Formula & Space group & Theory & Result \\
\hline
AgBi₂PdO₆ & R3 & r2SCAN & magnetisation μ0M 0.079 T; spin polarization of the density of states at the Fermi level 2 % \\
RaCo₂F₆ & P-31m & r²SCAN+U & magnetisation μ0M 0.47 T \\
Fe3Ni4Ir & C2/m & r2SCAN & magnetisation μ0M 1.56 T; spin polarization of the density of states at the Fermi level -38 % \\
CrFe₂AlC & P4/mmm & r2SCAN & magnetisation μ0M 0.075 T; spin polarization of the density of states at the Fermi level -18 % \\
CsAg₂PuBr₆ & P-1 & r²SCAN+U & magnetisation μ0M 0.15 T \\
MnV₃Sb₂(PO₄)₆ & P1 & r²SCAN+U & magnetisation μ0M 0.25 T \\
Ni₃MnS₄ & P-43m & r2SCAN & magnetisation μ0M 0.069 T; spin polarization of the density of states at the Fermi level -56 % \\
K₂Mg₃AcF₁₂ & R-3m & r2SCAN & magnetisation μ0M 0.045 T; spin polarization of the density of states at the Fermi level -100 % \\
Co₃SnO₈ & P6₃mc & r²SCAN+U & magnetisation μ0M 0.28 T \\
Na₂UTiTe₄ & P2/m & r²SCAN+rVV10 & magnetisation μ0M 0.20 T; spin polarization of the density of states at the Fermi level 100 % \\
Pd₃Pt₂Au₂ & P-1 & r2SCAN & magnetisation μ0M 0.11 T; spin polarization of the density of states at the Fermi level -33 % \\
Na₂Li₂MnO₄ & C2/m & r²SCAN+U & magnetisation μ0M 0.37 T \\
CsZnCrTe₃ & P2₁/m & r²SCAN+rVV10 & magnetisation μ0M 0.18 T \\
Ce₄IrBr₅ & C2/m & r²SCAN+U & magnetisation μ0M 0.20 T; spin polarization of the density of states at the Fermi level -76 % \\
CsK4Cu3F12 & Im-3 & r2SCAN & magnetisation μ0M 0.066 T; spin polarization of the density of states at the Fermi level 100 % \\
C₁₄H₁₂CuN₄O₄ & C2/c & r²SCAN+rVV10 & magnetisation μ0M 0.034 T \\
YCo₂Zn₁₀ & Fmmm & r2SCAN & magnetisation μ0M 0.18 T; spin polarization of the density of states at the Fermi level 10 % \\
CsBaNpBr₆ & P-31c & r²SCAN+U & magnetisation μ0M 0.11 T \\
MgFeVO4 & P41 & r²SCAN+U & magnetisation μ0M 0.47 T \\
Sc₃Co₂Cu & P4/mmm & r2SCAN & magnetisation μ0M 0.13 T; spin polarization of the density of states at the Fermi level 9 % \\
Cs₃Cu₂MnCl₉ & P-3m1 & r²SCAN+U+rVV10 & magnetisation μ0M 0.096 T; spin polarization of the density of states at the Fermi level 100 % \\
La5Tl3 & I4/mcm & r2SCAN & magnetisation μ0M 0.048 T; spin polarization of the density of states at the Fermi level 37 % \\
Ba₂Sr₃Ca₇ & P2/m & r2SCAN & magnetisation μ0M 0.012 T; spin polarization of the density of states at the Fermi level 11 % \\
Ce₂HfVN₅ & Cmc2₁ & r2SCAN & magnetisation μ0M 0.18 T; spin polarization of the density of states at the Fermi level 85 % \\